Computed values

Q: What does hybrid DFT (HSE06) give for Fr2KYBr6 [Fm-3m, no. 225] (remark: doubtful)?
A: The hole effective mass (harmonic mean over directions) is 1.837 m0.

Q: What does DFT (r2SCAN) give for Al6SbAs5 [Cm, no. 8]?
A: The average distance from Al to its 4 nearest neighbors is 2.536 Å.

Q: What does DFT (LDA) give for MgCdO2 [R-3m, no. 166]?
A: The theoretical VBM–CBM gap is 1.39 eV.

In the lab, MgSiO3 (orthorhombic) shows a Poisson's ratio of 0.216 (single crystal, 298 K, Hill average from single-crystal elastic constants, Brillouin scattering). In the lab, MgSiO3 (perovskite, Pnma) shows a shear modulus of 184 GPa (isotropic aggregate value) and a longitudinal speed of sound of 10.94 km/s (298 K). In the lab, MgSiO3 (phase not stated) shows a Young's modulus of 90 GPa (ceramic).
Q: What does DFT (r2SCAN) give for MgSiO3 (magnesium metasilicate) [C2/m, no. 12]?
A: The hole effective mass (harmonic mean over directions) is 2.584 m0, the polycrystalline shear modulus in the Voigt-Reuss-Hill approximation is 94.38 GPa, the VRH-averaged elastic modulus E is 232.6 GPa, the VRH Poisson's ratio is 0.232 and the speed of sound (longitudinal, polycrystalline) is 8.980 km s⁻¹.